When Y8Bi3Te4Se (space group R-3m) is calculated with r²SCAN+rVV10, the reflectivity (450 nm) is 30 %, the reflectivity (550 nm) is 30 %, the reflectivity (633 nm) is 26 % and the reflectivity (650 nm) is 25 %. When weberite-type Ag₂Te₂O₇ is calculated with r²SCAN, the reflectivity (450 nm) is 15 %, the reflectivity (550 nm) is 15 %, the reflectivity (633 nm) is 14 % and the reflectivity (650 nm) is 14 %.